Formula & Space group & Case & Method & Remark & Result & measured \\
\hline
C14H16Ag2N6O8 & P-1 & pressurized to 4 GPa & GW (G₀W₀@r²SCAN) & - & computed smallest direct gap 4.764 eV & - \\
ordered TaTe0.25S1.75 & R3m & - & rev-vdW-DF2 & - & energy of formation -1.08 eV per atom & - \\
GaRu2Sc3 & P4/mmm & -2% biaxial strain parallel to (001) & r²SCAN+D3(BJ)-ATM & - & density of states within about 0.2 eV of the Fermi level 0.445 states/eV per atom; energy relative to the unstrained cell 9.383 meV/atom; mean in-plane stress, positive in tension -4.631 GPa & - \\
Te & R-3 & at 1.5 GPa & LC-ωPBE & - & computed band gap 4.94 eV & Te (helical chains) at ambient pressure: band gap = 0.33 eV \\
NbGdO4 & I4_1/a & +2.4% biaxial strain parallel to (001) & HSE & - & net moment 1.17 μB per atom & - \\
ScAsS & P4/nmm & - & PET-OMat-S (machine-learned potential) & - & lowest optical phonon at the zone centre (negative if imaginary) 81.80 cm⁻¹ & - \\
Hg3ZnSTe3 & R3m & - & SG4 & - & energy of formation -0.15 eV per atom & - \\
NbRbS3 & Amm2 & - & PET-OMAD-S (machine-learned potential) & - & bulk modulus 43 GPa & - \\
Nb6Ti7Li2O30 & P3 & - & SCAN+rVV10 & doubtful & mean electron mass 1.97 electron masses & - \\
KC2N2I & C2/m & +1% axial strain in the [010] direction & GGA-PBEsol & - & volume 25.0 Å³ per atom & - \\
NiTi2Si2 & P4/mbm & in the Ti2IrSi2 lattice & r²SCAN & - & density of states within about 0.2 eV of the Fermi level 0.547 states/eV per atom & - \\
C10H18Br2N4S2Sn & P-1 & - & HISS & doubtful: the cell's symmetry or starting geometry may have kept it from a lower structure & computed band gap 4.93 eV & - \\